Calculated properties

Task: estimate the PET-OMAD-S (machine-learned potential) result for a neutral Sb-on-Ge antisite defect (Sb_Ge) in GeBiSbS4 (space group No. 160) (relative to the pure elements, supercell of 28 atoms) (remark: doubtful: it includes the strain energy of another functional's geometry).
Answer: formation energy E_f -0.08 eV

Q: What does DFT-PBEsol give for a neutral Se vacancy (V_Se) in ordered Cd0.5Zn0.5S0.75Se0.25 (space group No. 156) (relative to the pure elements, supercell of 32 atoms)?
A: The formation energy E_f is 3.65 eV.

Task: estimate the DFT (LDA) result for a neutral H interstitial (H_i) in PbGe (space group No. 216) (32-site supercell, μ_Ge at the Ge-rich limit).
Answer: formation energy E_f 0.81 eV

Q: What does rev-vdW-DF2 give for a neutral W-on-Te antisite defect (W_Te) (site 2 of 3) in ordered WSe1.25Te0.75 (space group No. 6) (relative to the pure elements, supercell of 24 atoms)?
A: The formation energy E_f is 4.91 eV.